Computed values

| Formula | System | Method | Remark | Activation barrier from reactants adsorbed at infinite separation [eV] |
|---|---|---|---|---|
| Ir(CH2CHCH2)2* + O* → Ir(CH2CHCH2)* + CH2CH(CH2)O* step on the (111) surface of Ir | - | optB88-vdW//rev-vdW-DF2 | the same calculation in rev-vdW-DF2 missed its lab check; the saddle is only one stage's, and another may be higher; a lower path, on which other bonds change too, may exist; the barrier may be far too high, as the path may not begin at the reactant's lowest pose; DFT didn't follow the whole path | 1.69 |
| the reaction HfCp2Cl2* + H* → HfCp2Cl* + HCl* on Hf/N-terminated HfN(100) | - | rev-vdW-DF2 | this method missed its lab check; only an estimate, as no saddle converged; a reactant or product has no intact minimum | 2.13 |
| step Rh(1,5-COD)(Cp)* + O* ⟶ Rh(cyclo[CCH2CH2CHCHCH2CH2CH])(Cp)* + OH* on the (100) surface of Rh | cod: 1,5-cyclooctadiene | RPBE//rev-vdW-DF2 | - | 1.68 |
| surface reaction SiH4(ads) + Cl(ads) → SiH3(ads) + HCl(ads) on Mo(321) bearing 7.2 preadsorbed Cl per nm² | simulation cell of 1.11 nm² in the surface plane | rev-vdW-DF2 | this method missed its lab check on clean surfaces' barriers; an adsorbed state may be short-lived; it may split as it lands; the barrier may be far too high, as the path may not begin at the reactant's lowest pose; the layer rearranges into a higher form than its reference, and a lower one may exist; the path's real top is probably higher; a lower path, on which other bonds change too, may exist; only an estimate, as no saddle converged | 3.03 |
| reaction Co(tmeda)Cl* + Al(CH3)3Cl* → Co(tmeda)(CH3)Cl* + Al(CH3)2Cl* on Co(0001) | tmeda: tetramethylethylenediamine | optB88-vdW//rev-vdW-DF2 | the same calculation in rev-vdW-DF2 missed its lab check; a pose with a barely broken bond is lower; a bond is so stretched that an adsorbate may be little more than its pieces; the barrier may be far too high, as the path may not begin at the reactant's lowest pose; the path's real top is probably higher; only an estimate, as no saddle converged; a reactant or product has no intact minimum | 1.09 |
| RuF5* + H* → RuF4* + HF* on RuAl(100) (Al termination, precovered with 14.9 H per nm²) | simulation cell of 1.07 nm² in the surface plane | optB88-vdW//rev-vdW-DF2 | the same calculation in rev-vdW-DF2 missed its lab check on clean surfaces' barriers; the layer rearranges into a higher form than its reference, and a lower one may exist; only an estimate, as no saddle converged | 2.71 |
| reaction Ru(dmpd)2* + O* → Ru(dmpd)* + CH3C(CH2)CHC(CH2)(CH3)O* on Ru(10-15) precovered with 5.9 O per nm² | 1.69 nm² cell, dmpd: 2,4-dimethylpentadienyl | optB88-vdW//rev-vdW-DF2 | the same calculation in rev-vdW-DF2 missed its lab check on clean surfaces' barriers; the layer rearranges into a higher form than its reference, and a lower one may exist; the search may have missed a lower arrangement of the layer; DFT didn't follow the whole path | 1.30 |
| H2O* + I* → HI* + OH* on Ti5Si3(0001) (Si/Ti termination) | - | r2SCAN+rVV10//rev-vdW-DF2 | the same calculation in rev-vdW-DF2 missed its lab check; run without spin, with rev-vdW-DF2's change with spin added; the program warned about an electronic state; only an estimate, as no saddle converged | 1.57 |
| reaction MoCp2* + H* → Mo(Cp)* + CpH* on Si-terminated hexagonal MoSi2(10-11) | - | r2SCAN+rVV10//rev-vdW-DF2 | the same calculation in rev-vdW-DF2 missed its lab check; the surface itself rearranges; the path may rise further; only an estimate, as no saddle converged | 1.62 |
| reaction SiCH3* + H* → CH4* + Si* on Ni/Si-terminated NiSi(010) (axes b < a < c) | - | rev-vdW-DF2 | this method missed its lab check | 1.99 |
| Pt(CH3)2(CO)2* + O* → Pt(CH3)2(CO)* + CO2* step on the (111) surface of Pt | - | rev-vdW-DF2 | this method missed its lab check | 1.04 |
| the reaction WCl5* + Si* → WCl4* + SiCl* on Si-terminated tetragonal WSi2(112) precovered with 14.5 Si per nm² | 1.24 nm² cell | r2SCAN+rVV10//rev-vdW-DF2 | the same calculation in rev-vdW-DF2 missed its lab check on clean surfaces' barriers; the barrier may be too high, as the path starts above the reactants' lowest state; the surface itself rearranges; the search may have missed a lower arrangement of the layer; the path may rise further; only an estimate, as no saddle converged; further bonds break past the saddle | 2.14 |